DFT results

Compound, Symmetry, System, Functional, "Distance from the Nb atom to its nearest neighbour, Se (charge 0) [Å]", Displacement of the Nb atom from the lattice site (charge 0) [Å]
Zn3MgSe4, "P-43m, cubic", "niobium substitutional on magnesium (NbMg), alloy with ordered site occupancies", HSE06, 2.56, 0.23